Simulation summary

## HfNF (F4̄3m)
HSE06@PBE results
calculated smallest direct gap: 5.650 eV

## GeBi₂Te₄ (R3m), sheet, number of layers: 1
RPBE results
remark: doubtful
ionization potential: 4.5 eV

## Si₃CGe₂ (P3m1), Sb on the Ge site (Sb_Ge) (site 1 of 2), substituted fraction x = 1/8
PET-MAD-S 1.6 (machine-learned potential) results
substitution energy: 1.3 eV

## VCo₂Al (Fm3̄m), neutral Co vacancy (Vac_Co), 32-atom supercell, referenced to the pure elements
PBEsol results
defect formation energy: 1.4 eV

## reidite (ZrSiO₄) (I4₁/a), (001) facet, 7.8-Å-thick slab
HSE06@PBE results
electron affinity: 2.5 eV

## Sr₂PdO₃ (Immm), (010) facet, 4.0-Å-thick slab
HSE06 results
ionization potential: 4.3 eV

## Si4Ge3C (P-43m), neutral C-on-Si antisite, 32-atom cell
PBE results
density of states within about 0.4 eV of the Fermi level: 0.125 states/eV per atom

## TiMo3S4Te4 (P3m1), neutral Te-on-S antisite (site 1 of 4), 36-atom cell, from the pure elements
PBE results
remark: doubtful: it includes the strain energy of another functional's geometry
defect formation energy: 1.0 eV

## Sc₂InAlN₄ (Pmm2), Sn on the Al site (Sn_Al), substituted fraction x = 1/4
LDA results
calculated widest gap near the Fermi level: 1.163 eV
calculated gap between filled and empty levels: 0.000 eV

## SnGe (F-43m), (110) surface, 8.6 Å film, hydrogen-capped
PBEsol results
ionization potential: 4.5 eV

## L10 AuCu (P4/mmm), (110) surface, 12.0 Å film
PBEsol results
density of states within about 0.2 eV of the Fermi level: 0.356 states/eV per atom

## Nb2Cr2CN (P4mm)
LDA results
density of states within about 0.4 eV of the Fermi level: 0.450 states/eV per atom

## Sb₂SeTe₂ (R3m), sheet, N = 3 layers
r2SCAN+D3(BJ) results
remark: doubtful
electron affinity: 5.4 eV

## CoFe, (110) film, ca. 12 Å thick, outermost iron exchanged for ruthenium
PBEsol results
work function: 5.0 eV

## LiNbO3-type MgSiO₃
PBEsol+D3(BJ) results
hole mass (harmonic mean over directions): 1.775 m_e

## HfSn₂Te₅Se, sheet
LDA results
remark: doubtful: it includes the strain energy of another functional's geometry
energy of mixing from HfSn2Se6 and HfSn2Te6 as such sheets: -22.50 meV/atom